We ran HSE06 on a (100) film of Fe5Pt5Pd2 (about 12 Å thick (on the ordered crystal's own axes), with Mn for the outermost Fe) and found that its calculated energy band gap is 0.0 eV.